Computed values

monoclinic HfO$_{2}$, tantalum replacing hafnium paired with aluminum replacing hafnium, charge -1, spin 1/2, about C1 symmetry, nucleus: Ta with 7 O at 2.02 to 2.23 Å, part of the defect and with the most spin
functional: HSE06
remark: transition-metal guests' couplings missed their lab check; much of the isotropic part may be the PAW potential's error; the PAW potential made test molecules' isotropic parts too large; the orbital term is left out, and may be large; the isotropic part lacks core polarization; in a test radical the isotropic part was over 25% off the all-electron value
isotropic ¹⁸¹Ta hyperfine coupling a: -444 MHz

quartz (SiO$_{2}$) in P3$_{2}$21, phosphorus replacing silicon paired with phosphorus replacing silicon, overall spin moment 1 μB when the defect charge is -1, 0 μB when it is -2, metastable arrangement when it is -1
functional: HISS
remark: one charge is never the lowest (negative U)
mass-weighted displacement ΔQ between the charge states (-1/-2): 9.29 amu^½ Å
largest displacement of an atom between the charge states (-1/-2): 0.95 Å

6-atom In cluster adsorbed on Si(111) whose top Si atoms each carry one CH$_{3}$, lowest-energy 3D or upright configuration
functional: r2SCAN+rVV10
shortest In-In distance within the cluster: 2.87 Å
shortest distance to a surface H atom: 3.25 Å
net Bader charge on the cluster: 0.09 e
net Hirshfeld spin moment on the cluster: 2.0 μB
adhesion energy against the free cluster frozen in this shape (positive if bound): 0.56 eV

a single Ti adatom on Au(111) under 1.5% of biaxial tension
functional: transition-state theory on PBEsol with r2SCAN+rVV10's prefactor
remark: not checked against measurements; the prefactor is assumed, and may be tenfold off
rate per path of exchange with a surface atom (25 °C): 3.6e+07 s⁻¹
rate per path of exchange with a surface atom (100 °C): 3.6e+08 s⁻¹
rate per path of exchange with a surface atom (250 °C): 5e+09 s⁻¹
rate per path of exchange with a surface atom (400 °C): 2.2e+10 s⁻¹